Computed values

* PtZrSn2S4Se4, neutral tin on the selenium site (Sn_Se) (next to 1 Pt and 2 Sn) in a sheet, 36 atoms per supercell, pure elements as reference: r2SCAN meta-GGA formation energy 1.34 eV
* trigonal Al3ScN4 in P3m1, trigonal, (11-20) facet, film thickness 8.0 Å: DFT (PBEsol) calculated smallest direct gap 2.537 eV
* monoclinic KH2OBr3 in Pc, monoclinic: DFT (PBEsol) (remark: doubtful) mean electron effective mass 1.09 electron masses
* CdHgSSe in R3m, (11-20) surface, 8.6 Å film: DFT (PBE) surface energy 0.19 J/m²